DFT results

Q: What does optB88-vdW//rev-vdW-DF2 give for H abstraction from CH3CH2OH* forming CH3CHOH* and H* on Rh(111) functionalized with 1.9 acac per nm² (1.57 nm² cell, acac: acetylacetonate) (remark: the same calculation in rev-vdW-DF2 missed its lab check on clean surfaces' barriers; the clean surface's cell may differ in width)?
A: The energy of the transition state less that on the clean surface, both relative to the gas is -0.01 eV.

Q: What does RPBE//rev-vdW-DF2 give for the reaction Ru(C6H6)(tmm)* → Ru(cyclo[CCHCHCHCHCH])(tmm)* + H* on Ru(0001) precovered with 10.1 O per nm² (1.59 nm² cell, tmm: trimethylenemethane)?
A: The energy of the transition state less that on the clean surface, both relative to the gas is 0.73 eV.